DFT results

[PBEsol ΔSCF on r²SCAN+rVV10 geometries] bare non-crystalline InGaZnO4, surface Ga atom (bonded to 3 O, and to C of the adsorbate; 1.2 Å below the adsorbate-free surface's top heavy atom) beside reacted CF2 (split into CF (on Ga and O) and F (on Ga and Zn)), adsorbate coverage of 0.86 per nm² (remark: its lab check passed, but had no case like this; one small patch, and a learned potential made the glass; other products may be lower): ΔEB(Ga 2p3/2) relative to the substrate line = 1.04 eV
[r²SCAN ΔSCF on r²SCAN+rVV10 geometries] clean GaAs(110), Ga atom (in C2H6Ga; bonded to 2 C, and to As of the surface) of reacted GaMe3 (split into C2H6Ga (on As) and CH3 (on Ga)), adsorbate coverage of 0.74 per nm² (remark: not checked against measurements; other products may be lower): Ga 2p3/2 binding energy minus that of Ga bonded to 3 C in gaseous trimethylgallium = -0.76 eV, initial-state part of the Ga 2p3/2 shift (relative to Ga bonded to 3 C in gaseous GaMe3) = 1.49 eV, final-state (screening) part of the Ga 2p3/2 shift (relative to Ga bonded to 3 C in gaseous GaMe3) = -2.25 eV
[r²SCAN ΔSCF on r²SCAN+rVV10 geometries] GaN(10-10), with one NH2 on each top Ga and one H on each top N, surface Ga atom (bonded to 4 N; 1.7 Å below the surface's top heavy atom; one of 6 alike) (remark: its lab check passed, but had no case like this): ΔEB(Ga 2p3/2) relative to the substrate line = 0.09 eV, initial-state Ga 2p3/2 chemical shift referenced to the substrate signal = -0.17 eV, final-state (screening) contribution to the Ga 2p3/2 binding energy shift from the substrate line = 0.26 eV